1. CaCu$_{4}$Ge in F$\bar{4}$3m: DFT (r2SCAN) compression modulus 102 GPa
2. BaUO2(PO4)F in P21/c: DFT (r2SCAN) formation energy -3.23 eV/atom
3. TiNbO$_{4}$ in Cm: r2SCAN+U second-order elastic constant C$_{44}$ 76.3 GPa, second-order elastic constant C$_{55}$ 124 GPa, second-order elastic constant C$_{66}$ 69.7 GPa, second-order elastic constant C$_{15}$ -14.1 GPa, second-order elastic constant C$_{25}$ 57.9 GPa, second-order elastic constant C$_{35}$ -3.9 GPa
4. Ce3CI5 in P-1: r2SCAN+U bandgap pressure coefficient α$_{P}$ -74.2 meV/GPa, calculated V(dE_g/dV) 1.12 eV, calculated hydrostatic deformation potential of the lowest direct gap (dE/d ln V) 0.83 eV, d ln μ/d ln V of the magnetic moment μ 0.24, bulk modulus under hydrostatic loading 15.0 GPa
5. NaLi2CuBr4 in I-42m: r2SCAN+rVV10 formation energy -1.34 eV/atom
6. Ba$_{4}$IrO$_{6}$ in R$\bar{3}$c: r2SCAN shifted to the HSE06 gap calculated E$_{onset}$ − E$_{g}$ 0.01 eV, lowest photon energy with direct absorption coefficient α$_{dir}$ ≥ 10 μm⁻¹ 1.61 eV, α$_{direct}$ at λ = 589 nm 3.2 per μm, theoretical maximum power conversion efficiency of a 0.5 μm thick solar cell from direct absorption 21.3 %
7. ScZrNi$_{10}$ in Pmmm: DFT (r2SCAN) Sc 3d PDOS per atom integrated over occupied states 1.9, occupied Sc 3d band centre relative to E$_{F}$ -2.48 eV, Zr 4d PDOS per atom integrated over occupied states 3.1, occupied Zr 4d band centre relative to E$_{F}$ -2.89 eV, Ni 3d PDOS per atom integrated over occupied states 8.8, occupied Ni 3d band centre relative to E$_{F}$ -2.15 eV
8. Pb$_{2}$MgNpO$_{8}$ in Cmmm: hybrid DFT (HSE06) calculated direct band gap 3.02 eV
9. YRh$_{6}$Ge$_{4}$ in P$\bar{6}$m2: DFT (r2SCAN) plasma frequency 3.13 eV, rms electron group velocity at E$_{F}$ 4.10 ×10⁵ m/s, interconnect figure of merit ρλ 22.4 ×10⁻¹⁶ Ω m², ω$_{p}$,min 2.95 eV, ħω_p (max) 3.45 eV, ρ × λ (best axis) 19.1 ×10⁻¹⁶ Ω m²
10. CuMn(SeO$_{4}$)$_{2}$ in C2/m: r2SCAN+U effective electron mass in the b direction 2.3 m_0, effective mass of electrons at an angle of 13° to the crystallographic a axis 3.5 m_0, m$_{e}$* at 13° from the ab-plane normal 5.7 m_0
11. NiAu$_{2}$(CN)$_{8}$·8H$_{2}$O in P$\bar{1}$: r2SCAN+rVV10 second-order elastic constant C$_{45}$ -2.8 GPa, second-order elastic constant C$_{46}$ -0.3 GPa, second-order elastic constant C$_{56}$ -0.2 GPa
12. Ba$_{2}$Ag$_{6}$Zn$_{3}$ in P$\bar{6}$2m: DFT (r2SCAN) shortest Ag–Zn distance 2.64 angstrom, shortest Ba–Ag distance 3.40 angstrom
13. Bi$_{4}$FeS$_{7}$ in C2/m: DFT (r2SCAN) b-axis hole effective mass 9.5 m_0
14. Ti2ZnIn in P4/mmm: DFT (r2SCAN) (remark: metallic, and in good metals electrons carry most of the heat) electronic thermal conductivity κ$_{e}$ at 300 K estimated using the Wiedemann-Franz law 16 W m-1 K-1, B/G 1.59, longitudinal wave speed c$_{L}$ 5.44 km s⁻¹, transverse sound velocity 3.19 km s⁻¹, mean acoustic wave velocity 3.53 km s⁻¹, characteristic Debye temperature Θ 406 K, minimum lattice contribution to the thermal conductivity 0.98 W m-1 K-1
15. CaLaPt2 in Fm-3m: DFT (r2SCAN) volume-specific absorption cross-section σ$_{abs}$/V of a small sphere in H₂O (400–700 nm) 19 μm²/μm³, volume-specific absorption cross-section σ$_{abs}$/V of a small sphere in H₂O (700–1350 nm) 8.2 μm²/μm³
16. CrSI in Pmmn: r2SCAN+rVV10 mean atomic volume 25.6 Å³/atom
17. TbZn$_{12}$ in I4/mmm: DFT (r2SCAN) mean atomic volume 15.1 Å³/atom
18. Nb$_{2}$PdSe$_{2}$S$_{4}$ in C2/m: r2SCAN+rVV10 Pd 4d partial density of states at the Fermi level per eV per Pd atom 0.067, Nb 4d partial density of states at the Fermi level per eV per Nb atom 0.42, Se 4p partial density of states at the Fermi level per eV per Se atom 0.085, S 3p partial density of states at the Fermi level per eV per S atom 0.058
19. Sr$_{2}$MgSbO$_{6}$ in R$\bar{3}$: DFT (r2SCAN) interband part of Im ε(ω) at a photon energy of 0.5 eV 8.5, interband part of Im ε(ω) at a photon energy of 0.75 eV 4.0, interband part of Im ε(ω) at a photon energy of 1 eV 2.0, interband part of Im ε(ω) at a photon energy of 1.25 eV 1.5, interband part of Im ε(ω) at a photon energy of 1.5 eV 1.2, interband part of Im ε(ω) at a photon energy of 2 eV 0.16
20. La$_{6}$As$_{5}$F in C2/m: r2SCAN+rVV10 ħω_p (intraband, unscreened) 3.22 eV, lowest plasmon frequency 1.16 eV, width of the transparency window above the plasmon 0.00 eV, α$_{s}$ (opaque sample) 66 %, visible light transmission (VLT) through a 10 nm film 50 %, hyperbolic bandwidth 0.00 eV
21. CsK$_{3}$Tl$_{2}$Br$_{6}$ in C2/m: hybrid DFT (HSE06) calculated bandgap 4.54 eV
22. CsK$_{4}$AuAs$_{2}$ in P6$_{3}$/mmc: r2SCAN+rVV10 formation energy -0.55 eV/atom
23. Sc2Fe3Si5 in P4/mnc: DFT (r2SCAN) modulus of elasticity in shear 113 GPa, Young's modulus 275 GPa, Poisson ratio 0.21, D$_{calc}$ 4.95 g/cm³, bulk modulus under hydrostatic loading 157 GPa, universal anisotropy 0.07; vs expt.: density 4.82 g/cm³
24. La$_{6}$Cu$_{6}$O$_{17}$ in C2/m: DFT (r2SCAN) average Bader charge of La 2.16 e, average Bader charge of Cu 1.19 e, average Bader charge of O -1.18 e